1. N diffusion along the (20-21)[1-210] symmetric tilt grain boundary in hcp Ru: RPBE (remark: the same calculation in r2SCAN missed its lab check) E_segr vs the solute in its ground-state site in bulk Ru (<0 = bound) -1.16 eV